Calculated properties

SevenNet-l3i5 (machine-learned potential) gives the (110) surface of L10 NiPt (3.8 Å film) a γ_surf of 1.73 J/m^2.
GGA-PBE predicts that the (110) surface of tetragonal LiBO₂ (7.4 Å film) has a γ_surf of 0.72 J/m^2.
r²SCAN gives the (100) surface of Ca2CuO2Cl2 in I4/mmm (5.7 Å film) (remark: doubtful: it includes the strain energy of another functional's geometry) a γ_surf of 0.99 J/m^2.
LDA gives the (100) surface of CdZn₄S₅ in I4̄m2, tetragonal (3.9 Å film) (remark: doubtful: it includes the strain energy of another functional's geometry) a γ_surf of 0.57 J/m^2.
SevenNet-0 (machine-learned potential) gives the (100) surface of AlTaO₄ in C2/m, monoclinic (11.6 Å film) a γ_surf of 1.33 J/m^2.
PBE+D3(BJ) gives the (101̄0) surface of wurtzite CdS (7.1 Å film) a γ_surf of 0.50 J/m^2.
GGA-PBE gives the (001) surface of TiO₂-II (9.9 Å film) a γ_surf of 0.95 J/m^2. When TiO2 (rutile, P42/mnm) is measured, the mean surface energy is 2.2 J/m² (surface enthalpy).
r²SCAN predicts that the (112̄0) surface of K₂PtC₂ in P3̄m1, trigonal (7.8 Å film) has a γ_surf of 0.44 J/m^2.
MEAM (force field) predicts that the (100) surface of D022 VPt3 in I4/mmm (5.8 Å film) has a γ_surf of 2.59 J/m^2.
PET-OMAD-S (machine-learned potential) gives the (010) surface of ZrHfSi₂ in P2₁/m, monoclinic (7.5 Å film) a γ_surf of 2.00 J/m^2.
LAK gives the (001) surface of FeAsS in P21/c (8.0 Å film) (remark: doubtful: it includes the strain energy of another functional's geometry) a γ_surf of 1.00 J/m^2.
PET-MAD-S 1.6 (machine-learned potential) predicts that the (001) surface of TiN (4.2 Å film) has a γ_surf of 1.53 J/m^2.
GGA-PBE predicts that the (112̄0) surface of InAlSb₂ in R3m, rhombohedral (11.2 Å film) (remark: doubtful: it includes the strain energy of another functional's geometry) has a γ_surf of 0.45 J/m^2.
PET-OMat-S (machine-learned potential) gives the (001) surface of rocksalt ScBi in Fm3̄m, cubic (11.9 Å film) a γ_surf of 0.46 J/m^2.
non-SCC DFTB (tight binding) gives the (110) surface of rutile-type SiO₂ (15.0 Å film) a γ_surf of 0.66 J/m^2. Measurements on SiO2 (amorphous) find a mean surface energy of 0.259 J/m² (296 K, surface enthalpy, dried precipitated silica gel, heat of solution calorimetry).
MACE-MPA-0 (machine-learned potential) predicts that the (001) surface of IrCoSi2 in P21 (9.2 Å film) has a γ_surf of 1.71 J/m^2.